Computed values

- hafnium tantalum niobium nitride (HfTaNb₄N₆) [P6̄m2]: DFT-PBEsol D(E) averaged from about 0.4 eV below to about 0.4 eV above E_F 0.241 states/eV per atom
- PtPdAg₁₄ intermetallic [Amm2], V_Ag⁰ center (site 5 of 7), 32-atom cell: N12 D(E) averaged from about 0.4 eV below to about 0.4 eV above E_F 0.312 states/eV per atom
- palladium sulfide (Pd₅S₂) [P1̄], V_Pd⁰ center (4-fold site), 28-atom cell: DFT-PBEsol D(E) averaged from about 0.4 eV below to about 0.4 eV above E_F 0.614 states/eV per atom
- ordered CaHf₀.₅Zr₀.₅Sb₂ [P2/m], Hf_Zr⁰ center, 32-atom cell: DFT-PBEsol D(E) averaged from about 0.4 eV below to about 0.4 eV above E_F 0.272 states/eV per atom
- Ba₃Mg₂In₇ intermetallic [C2/m]: vdW-DF2 D(E) averaged from about 0.4 eV below to about 0.4 eV above E_F 0.486 states/eV per atom
- titanium vanadium antimonide (TiV₅Sb₂) [P4̄m2], v_V⁰ center (site 1 of 2), 32-atom cell: rMS-RPBEl D(E) averaged from about 0.4 eV below to about 0.4 eV above E_F 0.986 states/eV per atom
- corundum-type divanadium trioxide, Sb_V center, 1 in 16: DFT-PBEsol D(E) averaged from about 0.4 eV below to about 0.4 eV above E_F 0.597 states/eV per atom, spin polarization near E_F 31.36 %, net μ_spin per cell 17.17 μB, largest single-site spin moment (m_max) 1.134 μB
- Pt2NiCuAl2 [R3m], neutral H interstitial, 24-atom cell: r2SCAN+SOC D(E) averaged from about 0.4 eV below to about 0.4 eV above E_F 0.490 states/eV per atom
- Hf₃VC₂As₂ [P3m1], v_Hf⁰ center (site 3 of 3), 32-atom cell: DFT-HSE06 D(E) averaged from about 0.4 eV below to about 0.4 eV above E_F 0.363 states/eV per atom
- Mg5AuZn2 [Fmmm], neutral Mg-on-Zn antisite, 32-atom cell: DFT-r2SCAN D(E) averaged from about 0.4 eV below to about 0.4 eV above E_F 0.302 states/eV per atom
- magnesium yttrium cobalt carbide (MgY₂CoC) [P4/mmm]: WC D(E) averaged from about 0.4 eV below to about 0.4 eV above E_F 0.612 states/eV per atom
- YAgIn₅ intermetallic [P4/mmm], Cu_Ag center, 1 in 4: DFT-HSE06 D(E) averaged from about 0.4 eV below to about 0.4 eV above E_F 0.360 states/eV per atom